First-principles data

At the GGA-PBE level, Ta3Mn2Ga6 (Pmmn) shows a max. atomic spin moment ms of 2.280 Bohr magnetons.
At the HSE level, Hf2TiWO8 (Pmmm) (uniaxial [100] strain of +2.4%) shows a max. atomic spin moment ms of 1.703 Bohr magnetons.
At the PBE+rVV10L level, IrVO3 (R3c) (remark: not the ground state) shows a max. atomic spin moment ms of 1.720 Bohr magnetons.
According to GGA-PBEsol, CuMn2AsSe4 (Cm) has a max. atomic spin moment ms of 3.889 Bohr magnetons.
According to LDA, Fe3Co3Si2 (R3m) ((0001) in-plane biaxial strain of -1.5%) has a max. atomic spin moment ms of 2.835 Bohr magnetons.
According to PBE+U, PtFeRu2O6 (Cmmm) has a max. atomic spin moment ms of 3.750 Bohr magnetons.
At the r²SCAN level, LiMnAlF6 (P321) shows a max. atomic spin moment ms of 4.650 Bohr magnetons.
According to r²SCAN, K2NiO2 (I4/mmm) ((001) in-plane biaxial strain of -3%) has a max. atomic spin moment ms of 1.305 Bohr magnetons, an E_strain of 7.934 meV per atom and a mean in-plane stress (negative in compression) of -2.092 GPa.